Computed values

Within rSCAN, neutral N in an interstitial position in Nb₄AlB in P4/mcc (24-atom cell) is found to have a N(E) within ~0.4 eV of E_F of 0.490 states/eV per atom.

Within DFT (PBEsol), the (001) face of ScAg₂Zn in Cmcm (4.6 Å film) is found to have a surface energy γ of 1.19 J/m2.

Within CHGNet 0.3.0 (machine-learned potential), VSi2O6 in C2/c is found to have a G_VRH of 27.88 GPa, an aggregate Young's modulus Y (VRH) of 74.23 GPa, a Poisson's ratio (Voigt–Reuss–Hill average) of 0.331, a longitudinal acoustic velocity (polycrystalline average) of 5.885 km s⁻¹, a transverse acoustic velocity v_T in polycrystalline form of 2.955 km s⁻¹ and a Debye temperature from elastic constants of 434.2 K.

The (100) face of Pb₅Se₄Te in I4/mmm (8.7 Å film) was studied in DFT-LDA (remark: doubtful: it includes the strain energy of another functional's geometry), where its surface energy γ equals 0.38 J/m2.

A neutral vacancy on the K sublattice in K₂FeCuC₆N₆ in P1̄ (32-atom cell, from the pure elements) was studied in MS0 (remark: doubtful: it includes the strain energy of another functional's geometry), where its formation energy E_f equals 4.22 eV.

A Br-on-Te substitution in TaMo₃Se₇Te in P3m1 (1 in 4) was studied in r2SCAN meta-GGA (remark: doubtful: the cells may differ in a second way, such as a distortion that only some of them made, so their differences needn't come from the stated change), where its N(E) within ~0.4 eV of E_F equals 0.250 states/eV per atom.

Within optPBE-vdW, FeRhCoGa in F4̄3m is found to have a N(E) within ~0.2 eV of E_F of 0.741 states/eV per atom, a mean Fermi velocity ⟨v_F⟩ of 2.697 10⁵ m/s, a near-E_F spin polarization of -42.65 % and a largest atomic spin magnetic moment of 2.942 μB.

Within r2SCAN meta-GGA, Au3Ag2Bi3 in P63/mcm is found to have an a-axis lattice constant of 8.541 Å and a lattice parameter c of 5.753 Å.

Within DFT (PBEsol), Fe₃CoNi₁₂ in P4/mmm is found to have a B_0 of 228 GPa.

Within sX-LDA, a Ti-on-Cu substitution in delafossite copper(I) aluminate in R3̄m (1 in 13) is found to have a computed maximum bandgap in the neighbourhood of the Fermi energy of 1.495 eV, a computed HOMO-LUMO energy gap ΔE_HL of 1.268 eV, a total spin moment per cell of 3 μB and a largest atomic spin magnetic moment of 1.792 μB.

Within r2SCAN+D3(BJ), the (010) face of CsRbO₂Cl in Cm (9.7 Å film) (remark: doubtful: the reference from which the result counts may be unsound) is found to have a surface energy γ of 0.20 J/m2.

The (100) face of dimanganese boride in I4/mcm (5.0 Å film) was studied in DFT (PBEsol), where its net magnetic moment μ equals 0.83 μ_B/atom.

A neutral vacancy on the Au sublattice in Pd₂AuSe₃ in P3̄m1 (36-atom cell, from the pure elements) was studied in DFT (PBEsol), where its formation energy E_f equals 0.44 eV.

Within SOGGA, a Re-on-Co substitution in dicobalt boride in I4/mcm (1 in 16) is found to have a N(E) within ~0.4 eV of E_F of 1.016 states/eV per atom, a near-E_F spin polarization of -40.57 %, a total spin moment per cell of 12 μB and a largest atomic spin magnetic moment of 1.300 μB.

A Sb-on-P substitution in PNF₂ in Cmc2₁ (1 in 8) was studied in DD-RSH-CAM, where its computed maximum bandgap in the neighbourhood of the Fermi energy equals 8.245 eV and its computed HOMO-LUMO energy gap ΔE_HL equals 8.245 eV.

HfZrPtAu in P4mm was studied in DFT (PBEsol), where its average volume per atom equals 18.6 Å³/atom.

The (100) face of CsCo₂S₂ in I4/mmm (5.6 Å film) was studied in DFT (PBEsol), where its net magnetic moment μ equals 0.00 μ_B/atom.

A Si-on-P substitution in K₂P₂O₅F₂ in C2/c (1 in 8) was studied in DFT (PBEsol), where its total spin moment per cell equals 1 μB and its largest atomic spin magnetic moment equals 0.388 μB.

Within DFT-LDA, a two-dimensional (2D) nanosheet of DySI in Pmmn (2 layers) (remark: not the ground state) is found to have a net magnetic moment μ of 1.67 μ_B/atom.

Within HSE03, PtAgCu2 in I4/mmm is found to have a computed band gap of 0.00 eV.

Within BLYP, a Co-on-Ir substitution (site 2 of 2) in Mg₂Ir₃Zn₃ in Amm2 (1 in 9) is found to have a N(E) within ~0.4 eV of E_F of 0.551 states/eV per atom, a near-E_F spin polarization of -18.75 %, a total spin moment per cell of 1.15 μB and a largest atomic spin magnetic moment of 1.190 μB.

The (112̄0) face of FrZnAs in P6̄m2 (6.4 Å film) was studied in PET-MAD-S 1.6 (machine-learned potential), where its surface energy γ equals 0.33 J/m2.

Within DFT (PBEsol), strontium metaniobate in Pbam is found to have a CBM effective mass of 0.70 m_e.

An As-on-Sc substitution in scandium orthoaluminate perovskite (1 in 8) was studied in r2SCAN meta-GGA (remark: doubtful: it includes the strain energy of another functional's geometry), where its energy of substitution equals 7.71 eV.